Simulation summary

RPA on RPBE's orbitals, for r2SCAN's lowest face predicts that LiMgCuAl in F-43m has a surface energy in the random phase approximation of 1.06 J/m². RPA on RPBE's orbitals, for r2SCAN's lowest face gives InAlF6 in Fm-3m a surface energy in the random phase approximation of 0.93 J/m². RPA on RPBE's orbitals, for r2SCAN+rVV10's lowest face predicts that Rb2SrB3CN2 in C2 has a surface energy in the random phase approximation of 0.23 J/m². RPA on RPBE's orbitals, for r2SCAN+rVV10's lowest face predicts that CeNi3 in P63/mmc has a surface energy in the random phase approximation of 1.69 J/m². RPA on RPBE's orbitals, for r2SCAN's lowest face predicts that Al2CS in P-4m2 has a surface energy in the random phase approximation of 1.42 J/m². RPA on RPBE's orbitals, for r2SCAN+rVV10's lowest face gives VTc2Ge in Fm-3m a surface energy in the random phase approximation of 2.67 J/m². RPA on RPBE's orbitals, for r2SCAN's lowest face gives CuScHf2N4 in P-3m1 a surface energy in the random phase approximation of 1.43 J/m². RPA on RPBE's orbitals, for r2SCAN's lowest face gives LiCuAl in P3m1 a surface energy in the random phase approximation of 0.88 J/m². RPA on RPBE's orbitals, for r2SCAN's lowest face gives MnAlSi in I4mm a surface energy in the random phase approximation of 2.06 J/m². RPA on RPBE's orbitals, for r2SCAN+rVV10's lowest face gives AcSi2 in P6/mmm a surface energy in the random phase approximation of 0.82 J/m². RPA on RPBE's orbitals, for r2SCAN's lowest face predicts that Re2Al in I4/mmm has a surface energy in the random phase approximation of 3.09 J/m². RPA on RPBE's orbitals, for r2SCAN+rVV10's lowest face predicts that La2Th in Immm has a surface energy in the random phase approximation of 0.93 J/m².